DFT results

| Compound | Symmetry | Theory | Result |
|---|---|---|---|
| Mg2In2Bi | P-1 | r2SCAN+rVV10 | shortest Mg–In bond length 3.08 Å; shortest Mg–Bi bond length 3.12 Å |
| Zr4Pd3Pt | Pm | DFT (r2SCAN) | shortest Zr–Pd bond length 2.76 Å; shortest Zr–Pt bond length 2.77 Å |
| Au4Sb | Imma | DFT (r2SCAN) | dNN(Au–Au) 2.80 Å; shortest Au–Sb bond length 2.94 Å |
| Tl2ReBr6 | P-1 | r2SCAN+rVV10 | shortest Re–Br bond length 2.51 Å; shortest Tl–Br bond length 3.35 Å |
| TiZn3 | P63/mmc | DFT (r2SCAN) | dNN(Zn–Zn) 2.67 Å; shortest Ti–Zn bond length 2.70 Å |
| Rb2CrI5 | Cm | r2SCAN+U+rVV10 | shortest Cr–I bond length 2.60 Å; shortest Rb–I bond length 3.84 Å |
| Y4Pt3Cu | Pm | DFT (r2SCAN) | shortest Pt–Cu bond length 2.71 Å; shortest Y–Pt bond length 2.85 Å; shortest Y–Cu bond length 2.93 Å |
| Pd3Cu2Si | Cmmm | DFT (r2SCAN) | shortest Pd–Si bond length 2.47 Å; shortest Pd–Cu bond length 2.56 Å |
| Pd3ZnSb | P21/m | DFT (r2SCAN) | shortest Pd–Zn bond length 2.58 Å; shortest Pd–Sb bond length 2.71 Å |
| ZrAu9 | C2/m | DFT (r2SCAN) | dNN(Au–Au) 2.87 Å; shortest Zr–Au bond length 2.91 Å |
| LiCe3Pa3S8 | R-3m | DFT (r2SCAN) | shortest Li–S bond length 2.73 Å; shortest Pa–S bond length 2.77 Å; shortest Ce–S bond length 2.85 Å |
| RbAtF2 | R-3m | DFT (r2SCAN) | shortest At–F bond length 2.19 Å; shortest Rb–F bond length 2.86 Å |